Computed values

formula & symmetry & measured & method & remark & result \\
\hline
cubic AlHfMn₂ & Fm3̄m, no. 225 & - & DFT (r2SCAN) & - & maximum atomic magnetic moment μ_max 3.17 μB; volume magnetization μ0M 1.01 T; magnitude of the spin polarisation of the Fermi-level density of states 39 %; ferromagnetic stabilization energy relative to the lowest competing magnetic order 34 meV per magnetic atom \\
triclinic Sr₇Ru₁₂O₄₀ & P1, no. 1 & - & DFT (r2SCAN) & - & maximum atomic magnetic moment μ_max 1.41 μB; volume magnetization μ0M 0.00 T; ferromagnetic stabilization energy relative to the lowest competing magnetic order -197 meV per magnetic atom \\
hexagonal MnAs₂O₆ & P6₃/mcm, no. 193 & - & DFT (r2SCAN) & - & maximum atomic magnetic moment μ_max 4.32 μB; volume magnetization μ0M 0.00 T; ferromagnetic stabilization energy relative to the lowest competing magnetic order -5 meV per magnetic atom \\
SrCe2O4 & Cc & - & DFT (r2SCAN) & the magnetic order is undecided & maximum atomic magnetic moment μ_max 0.93 μB; volume magnetization μ0M 0.22 T; ferromagnetic stabilization energy relative to the lowest competing magnetic order 1 meV per magnetic atom \\
trigonal Fe₂Ca₂O₅ & P3̄m1, no. 164 & Fe2Ca2O5 (Pnma): ordered moment 4.5 μB (for Fe, 4.2 K) & r2SCAN+U & - & maximum atomic magnetic moment μ_max 3.70 μB; volume magnetization μ0M 0.00 T; ferromagnetic stabilization energy relative to the lowest competing magnetic order -118 meV per magnetic atom \\
orthorhombic FeMnLi₂O₄ & Imma, no. 74 & - & r2SCAN+U & the magnetic order is undecided & maximum atomic magnetic moment μ_max 3.97 μB; volume magnetization μ0M 0.80 T; ferromagnetic stabilization energy relative to the lowest competing magnetic order -25 meV per magnetic atom \\
triclinic V₄RhS₈ & P1̄, no. 2 & - & DFT (r2SCAN) & - & maximum atomic magnetic moment μ_max 1.41 μB; volume magnetization μ0M 0.00 T; ferromagnetic stabilization energy relative to the lowest competing magnetic order -18 meV per magnetic atom \\
ScZr2Co3Sb3 & Imm2 & - & DFT (r2SCAN) & the magnetic order is undecided & maximum atomic magnetic moment μ_max 0.29 μB; volume magnetization μ0M 0.05 T; magnitude of the spin polarisation of the Fermi-level density of states 56 %; ferromagnetic stabilization energy relative to the lowest competing magnetic order 1 meV per magnetic atom \\